Simulation summary

With r2SCAN+D3(BJ), we obtain for VPt$_{2}$S$_{6}$ (space group #12) (remark: doubtful: the run may have ended in a false, metastable or unconverged electronic or spin state) a density of states within about 0.2 eV of the Fermi level of 0.307 states/eV per atom, a spin polarisation near the Fermi level of 66.74 % and a largest spin moment on one atom of 1.145 μB.